Simulation summary

Formula  Space group  Case  Method  Result
F₆HfMn  Fm3̄m, #225  substitutional tantalum on the hafnium site (Ta_Hf), site fraction 1/4  r²SCAN  a-axis length 8.198 Å; average distance from the impurity site to the 6 nearest atoms 1.986 Å; per-atom volume change ΔV/V_0 -0.422 %
H2MnPCO6  C2/m  Ge substituting for P, 1 in 4  r²SCAN  a-axis length 5.956 Å; lattice constant b 14.80 Å; c-axis length 5.580 Å; average distance from the impurity site to the 4 nearest atoms 1.752 Å; per-atom volume change ΔV/V_0 -0.808 %
Bi₃Se₄  R3̄m, #166  substitutional titanium on the bismuth site (Ti_Bi) (site 1 of 2), site fraction 1/12  r2SCAN+D3(BJ)  a-axis length 4.280 Å; c-axis length 37.57 Å; average distance from the impurity site to the 6 nearest atoms 2.708 Å; per-atom volume change ΔV/V_0 -2.307 %
NiO₂Rb₃  P4₂/mnm, #136  substitutional rhodium on the nickel site (Rh_Ni), site fraction 1/4  HSE06  a-axis length 6.331 Å; c-axis length 7.452 Å; average distance from the impurity site to the 2 nearest atoms 1.866 Å; per-atom volume change ΔV/V_0 1.808 %
AgGaTe₃Zn  P1, #1  -  HSE06  a-axis length 4.365 Å; lattice constant b 6.322 Å; c-axis length 7.624 Å; ρ_calc 5.716 g cm⁻³; mean NN distance 2.650 Å; average distance between Ga and its 4 nearest neighbours 2.653 Å
Pt7Sb  Fm-3m  -  r²SCAN  a-axis length 7.990 Å
Sn2SSe  R3m  -  rVV10  a-axis length 4.108 Å; c-axis length 23.39 Å
AlB₈Nb₂Ta  P6/mmm, #191  substitutional carbon on the boron site (C_B) (site 2 of 2), site fraction 1/32  r²SCAN  a-axis length 3.036 Å; c-axis length 13.60 Å; average distance from the impurity site to the 3 nearest atoms 1.706 Å; per-atom volume change ΔV/V_0 -0.146 %